Computed values

Crystal & Symmetry & System & Theory & Result \\
\hline
Mn2VTe3 & R3m & - & DFT-PBE & density 6.43 g/cm³; energy above competing phases 114 meV/atom; cohesive energy 3.53 eV/atom; states at Fermi level 0.06 per eV per atom \\
ZrSiS4 & I-42m & - & optB86b-vdW & formation energy -0.91 eV per atom \\
K2Mn2OS2 & I4/mmm & - & r2SCAN+rVV10 & largest atomic moment 3.99 μB; magnetisation 0.00 T; lead of parallel spins over the best other order -125 meV per magnetic atom \\
barium magnesium rhenium oxide & Fm-3m & - & DFT-r2SCAN & largest atomic moment 0.47 μB; size of the spin polarisation at Fermi level 100 % \\
U2BeSi & Pmn2_1 & - & DFT-r2SCAN & magnetic moment 0.00 μB per atom \\
alpha-silver metavanadate & - & - & DFT-HSE06 & calculated least direct gap 3.35 eV \\
thallium tetrachloroaurate & C2/c & - & DFT-HSE06 & calculated band gap 2.46 eV \\
Rb2Zn(SeO3)2 & R-3m & - & r2SCAN+rVV10 & bulk modulus 63 GPa \\
LiBePO4 & R3 & - & r2SCAN0 & formation energy -2.77 eV per atom \\
cubic manganese hexafluorozirconate & - & - & DFT-PBE & volume 17.9 Å³ per atom \\
SrCoN & P42/mmc & - & DFT-r2SCAN & largest atomic moment 1.44 μB; magnetisation 0.00 T; size of the spin polarisation at Fermi level 0.0 %; lead of parallel spins over the best other order -303.1 meV per magnetic atom \\
La2CoCrO6 & R-3 & - & r2SCAN+U & calculated least direct gap 1.65 eV \\
LiRu2Sn & Fm-3m & - & DFT-r2SCAN & largest atomic moment 0.69 μB; magnetisation 0.29 T; size of the spin polarisation at Fermi level 65 %; lead of parallel spins over the best other order 23 meV per magnetic atom \\
Sr4MnO5 & I4/m & - & r2SCAN+U & calculated band gap 3.19 eV \\
ScSbO3 & R-3 & - & r2SCAN+D4 & density 4.41 g/cm³; energy above competing phases 44 meV/atom \\
Ca2Pd6Cu11 & R-3m & - & DFT-r2SCAN & volume 14.6 Å³ per atom \\
MnCoB & Ima2 & - & DFT-r2SCAN & magnetic moment 1.36 μB per atom \\
LaRh2As2 & P4/nmm & no spin & DFT-r2SCAN & formation energy -1.06 eV per atom \\
ScNiBC & P4/nmm & - & r2SCAN+rVV10 & formation energy -0.65 eV per atom \\
SbCH3Cl2 & P2_1/m & - & r2SCAN+rVV10 & density 2.83 g/cm³; energy above competing phases 63 meV/atom; cohesive energy 3.37 eV/atom \\
CaThB2N4 & R32 & - & r2SCAN+rVV10 & density 6.15 g/cm³; energy above competing phases -7 meV/atom; cohesive energy 6.60 eV/atom \\
Rb3AgI4 & P-42_1c & - & r2SCAN+rVV10 & density 4.53 g/cm³; energy above competing phases 27 meV/atom; cohesive energy 2.77 eV/atom \\
NbI4Cl & I4 & - & r2SCAN+rVV10 & energy above competing phases 55 meV/atom \\
CuCoF6 & C2/m & - & r2SCAN+U & largest atomic moment 3.06 μB; magnetisation 0.24 T; lead of parallel spins over the best other order -200 meV per magnetic atom \\